{"compound": "potassium dichloroargentate(I) (KAgCl2)", "space_group": "#164", "method": "PET-OMat-S (machine-learned potential)", "energy of formation [eV per atom]": -1.29}